Calculated properties

- (NH4)2PbBiTe2F3 (space group R3m): HSE06 with spin-orbit coupling HSE06 lowest direct band gap minus fundamental band gap, both including spin–orbit coupling 0.09 eV, HSE06 VBM valley splitting 0.000 meV, Rashba contribution to the spin texture at the conduction band edge (HSE06) 100 %
- Hg3O(NO3)N (space group P3m1): HSE06 with spin-orbit coupling HSE06 lowest direct band gap minus fundamental band gap, both including spin–orbit coupling 0.47 eV, HSE06 VBM valley splitting 7 meV, Rashba contribution to the spin texture at the conduction band edge (HSE06) 100 %
- Tl4OsO5 (thallium osmium oxide) (space group I4): HSE06 with spin-orbit coupling HSE06 lowest direct band gap minus fundamental band gap, both including spin–orbit coupling 0.10 eV, HSE06 VBM valley splitting 108 meV, Rashba contribution to the spin texture at the conduction band edge (HSE06) 43 %
- Hg2ZnTe2Se (space group Imm2): HSE06 with spin-orbit coupling HSE06 lowest direct band gap minus fundamental band gap, both including spin–orbit coupling 0.00 eV
- TlBiO2 (thallium bismuth oxide) (space group Cm): HSE06 with spin-orbit coupling HSE06 lowest direct band gap minus fundamental band gap, both including spin–orbit coupling 0.13 eV, HSE06 VBM valley splitting 0.000 meV, Rashba contribution to the spin texture at the conduction band edge (HSE06) 36 %
- PbCO3 (space group P63mc): HSE06 with spin-orbit coupling HSE06 lowest direct band gap minus fundamental band gap, both including spin–orbit coupling 0.09 eV, HSE06 VBM valley splitting 11 meV, Rashba contribution to the spin texture at the conduction band edge (HSE06) 100 %
- PbYBiZrO6 (space group P1): HSE06 with spin-orbit coupling HSE06 lowest direct band gap minus fundamental band gap, both including spin–orbit coupling 0.13 eV, HSE06 VBM valley splitting 23 meV, Rashba contribution to the spin texture at the conduction band edge (HSE06) 85 %
- AgBi(CO3)2 (space group R3m): HSE06 with spin-orbit coupling HSE06 lowest direct band gap minus fundamental band gap, both including spin–orbit coupling 0.26 eV, HSE06-calculated overall uniaxial share of spin polarisation at the valence band edge 48 %, HSE06 VBM valley splitting 0.000 meV, Rashba contribution to the spin texture at the conduction band edge (HSE06) 0.00 %, HSE06 Rashba fraction of the VBM spin texture 86 %
- YBiO3 (yttrium bismuth oxide) (space group R3c): HSE06 with spin-orbit coupling HSE06 lowest direct band gap minus fundamental band gap, both including spin–orbit coupling 0.15 eV, HSE06 VBM valley splitting 0.000 meV, Rashba contribution to the spin texture at the conduction band edge (HSE06) 67 %